At the ωB97M-V//ωB97X-D3(BJ) level, dissociative electron attachment to gas-phase CrO₂(OH)₂ producing CrO₂(OH)⁻ and OH (remark: not checked against measurements; unsure, as CCSD(T) disagrees; the double hybrid and the other functionals disagree) shows a reaction threshold energy from thermochemistry at 0 K of 0.40 eV. According to r2SCAN-D4//ωB97X-D3(BJ), the gas-phase dissociative electron attachment e⁻ + PCl2(OtBu) → PCl(OtBu)⁻ + Cl (remark: not checked against measurements) has a reaction threshold energy from thermochemistry at 0 K of 2.49 eV. At the r2SCAN-D4//ωB97X-D3(BJ) level, the gas-phase DEA reaction PHBr₂ + e⁻ → PBr₂ + H⁻ (remark: not checked against measurements) shows a reaction threshold energy from thermochemistry at 0 K of 2.20 eV. At the ωB97M-V//ωB97X-D3(BJ) level, the gas-phase dissociative ionization e⁻ + InMe2(OCH2CF3) → InMe(OCH2CF3) + CH3⁺ + 2 e⁻ (remark: not checked against measurements) shows a reaction threshold energy from thermochemistry at 0 K of 12.48 eV. At the CCSD(T)//ωB97X-D3(BJ) level, the gas-phase ion-pair formation e⁻ + SiF2(OH) → SiF2⁺ + OH⁻ + e⁻ (remark: not checked against measurements) shows a reaction threshold energy from thermochemistry at 0 K of 12.39 eV. At the r2SCAN-D4//ωB97X-D3(BJ) level, the gas-phase dissociative ionization e⁻ + IrCp(C2H4)(CO) → IrCp(C2H4) + CO⁺ + 2 e⁻ (remark: not checked against measurements) shows a reaction threshold energy from thermochemistry at 0 K of 16.78 eV. At the ωB97M-V//ωB97X-D3(BJ) level, the gas-phase dissociative electron attachment e⁻ + AsH(NMe2) → AsH⁻ + NMe2 (remark: not checked against measurements) shows a reaction threshold energy from thermochemistry at 0 K of 1.30 eV. At the ωB97M-V//ωB97X-D3(BJ) level, OH⁻ formation from gaseous HfF₃(OH) by electron-induced ion-pair dissociation, leaving HfF₃⁺ (remark: not checked against measurements) shows a reaction threshold energy from thermochemistry at 0 K of 12.09 eV. According to ωB97M-V//ωB97X-D3(BJ), the gas-phase dissociative electron attachment e⁻ + SiMe(NHMe) → Si(NHMe)⁻ + CH3 (remark: not checked against measurements; a ground state's spin is unsure) has a reaction threshold energy from thermochemistry at 0 K of 3.23 eV. According to PBE0-D3(BJ)//ωB97X-D3(BJ), the dipolar dissociation (DD) channel e⁻ + BH₃(AsH₃) → H⁻ + [BH₂(AsH₃)]⁺ + e⁻ (gas phase) (remark: not checked against measurements) has a reaction threshold energy from thermochemistry at 0 K of 9.97 eV. According to ωB97M-V//ωB97X-D3(BJ), the gas-phase dissociative ionization e⁻ + SiH3Ph → SiH3 + Ph⁺ + 2 e⁻ (remark: not checked against measurements) has a reaction threshold energy from thermochemistry at 0 K of 12.28 eV. At the B2GP-PLYP-D3(BJ)//ωB97X-D3(BJ) level, the gas-phase dissociative electron attachment e⁻ + triaz → (CH3)2CHNN + NiPr⁻ (parent molecule: the neutral radical of the 1,3-diisopropyltriazenido ligand) (remark: not checked against measurements) shows a reaction threshold energy from thermochemistry at 0 K of 1.28 eV. At the CCSD(T)//ωB97X-D3(BJ) level, the gas-phase ion-pair formation e⁻ + InMe(OMe)2 → InMe(OMe)⁺ + OCH3⁻ + e⁻ (remark: not checked against measurements) shows a reaction threshold energy from thermochemistry at 0 K of 8.24 eV. At the r2SCAN-D4//ωB97X-D3(BJ) level, dissociative electron attachment to gas-phase AlH(OSiH₃) producing AlH⁻ and SiH₃O (remark: not checked against measurements) shows a reaction threshold energy from thermochemistry at 0 K of 4.03 eV. According to ωB97M-V//ωB97X-D3(BJ), the gas-phase DEA reaction AsOF₃ + e⁻ → AsF₃ + O⁻ (remark: not checked against measurements; unsure, as CCSD(T) disagrees) has a reaction threshold energy from thermochemistry at 0 K of 1.14 eV. According to ωB97M-V//ωB97X-D3(BJ), the gas-phase DI channel e⁻ + CH₃CHFCH₃ → 2e⁻ + CH₃CFCH₃⁺ + H (parent molecule: 2-fluoropropane) has a reaction threshold energy from thermochemistry at 0 K of 11.09 eV. At the r2SCAN-D4//ωB97X-D3(BJ) level, the gas-phase dissociative ionization e⁻ + Ir(CO)(PMe3) → Ir(CO)⁺ + PMe3 + 2 e⁻ (remark: not checked against measurements) shows a reaction threshold energy from thermochemistry at 0 K of 11.14 eV. At the ωB97M-V//ωB97X-D3(BJ) level, the gas-phase dissociative electron attachment e⁻ + C5F10O → i-C3F7⁻ + CF3CO (parent molecule: perfluoro(3-methyl-2-butanone)) (remark: not checked against measurements) shows a reaction threshold energy from thermochemistry at 0 K of 0.72 eV. At the PBE0-D3(BJ)//ωB97X-D3(BJ) level, the gas-phase dissociative ionization e⁻ + Hf(OMe)4(AsH3) → Hf(OMe)4⁺ + AsH3 + 2 e⁻ (remark: not checked against measurements) shows a reaction threshold energy from thermochemistry at 0 K of 9.02 eV. At the B2GP-PLYP-D3(BJ)//ωB97X-D3(BJ) level, the gas-phase dissociative ionization e⁻ + Sn(allyl)Cl3 → Sn(allyl)Cl2 + Cl⁺ + 2 e⁻ (remark: not checked against measurements) shows a reaction threshold energy from thermochemistry at 0 K of 16.42 eV. At the PBE0-D3(BJ)//ωB97X-D3(BJ) level, the gas-phase dissociative ionization e⁻ + Si(OMe)2(OEt) → Si(OMe)2 + OEt⁺ (rearranged) + 2 e⁻ (remark: not checked against measurements) shows a reaction threshold energy from thermochemistry at 0 K of 9.15 eV. According to PBE0-D3(BJ)//ωB97X-D3(BJ), the gas-phase DEA reaction TaO(OH) + e⁻ → Ta(OH) + O⁻ (remark: not checked against measurements) has a reaction threshold energy from thermochemistry at 0 K of 6.73 eV. According to B2GP-PLYP-D3(BJ)//ωB97X-D3(BJ), the gas-phase ion-pair formation e⁻ + LaCl2(OMe) → LaCl2⁺ + OCH3⁻ + e⁻ (remark: not checked against measurements) has a reaction threshold energy from thermochemistry at 0 K of 9.41 eV. According to ωB97M-V//ωB97X-D3(BJ), the gas-phase ion-pair formation e⁻ + W(vinyl)F5 → W(vinyl)F4⁺ + F⁻ + e⁻ (remark: not checked against measurements) has a reaction threshold energy from thermochemistry at 0 K of 9.11 eV. According to ωB97M-V//ωB97X-D3(BJ), the gas-phase DEA reaction FeO(OH)₂ + e⁻ → Fe(OH)₂ + O⁻ (remark: not checked against measurements; unsure, as CCSD(T) disagrees; the double hybrid and the other functionals disagree) has a reaction threshold energy from thermochemistry at 0 K of 1.01 eV. At the r2SCAN-D4//ωB97X-D3(BJ) level, the gas-phase dissociative ionization e⁻ + Mo(cod) → Mo + cod⁺ + 2 e⁻ (cod: 1,5-cyclooctadiene) (remark: not checked against measurements) shows a reaction threshold energy from thermochemistry at 0 K of 10.03 eV. According to r2SCAN-D4//ωB97X-D3(BJ), the gas-phase dissociative ionization e⁻ + HfEtCl → HfEt⁺ (rearranged) + Cl + 2 e⁻ (remark: not checked against measurements; the spin-orbit correction may lower a closed shell slightly too much) has a reaction threshold energy from thermochemistry at 0 K of 11.52 eV. At the r2SCAN-D4//ωB97X-D3(BJ) level, the gas-phase DI channel e⁻ + CH₃CHF → 2e⁻ + CH₃CF⁺ + H (parent molecule: 1-fluoroethyl radical) (remark: not checked against measurements) shows a reaction threshold energy from thermochemistry at 0 K of 12.59 eV. According to ωB97M-V//ωB97X-D3(BJ), the gas-phase dissociative ionization e⁻ + Hf(NMe2)3(OH) → Hf(NMe2)3⁺ + OH + 2 e⁻ (remark: not checked against measurements) has a reaction threshold energy from thermochemistry at 0 K of 11.07 eV. According to r2SCAN-D4//ωB97X-D3(BJ), the gas-phase dissociative ionization e⁻ + Mo(EtCp)(CO)2(NO) → Mo(EtCp)(CO)2⁺ (rearranged) + NO + 2 e⁻ (remark: not checked against measurements; a ground state's spin is unsure) has a reaction threshold energy from thermochemistry at 0 K of 10.60 eV. According to r2SCAN-D4//ωB97X-D3(BJ), the gas-phase dissociative ionization e⁻ + ZnCl2(PMe3) → ZnCl(PMe3) + Cl⁺ + 2 e⁻ (remark: not checked against measurements) has a reaction threshold energy from thermochemistry at 0 K of 17.67 eV. At the B2GP-PLYP-D3(BJ)//ωB97X-D3(BJ) level, the gas-phase dissociative ionization e⁻ + Ni(MeCp)(OH) → Ni(MeCp) + OH⁺ + 2 e⁻ (remark: not checked against measurements) shows a reaction threshold energy from thermochemistry at 0 K of 16.51 eV.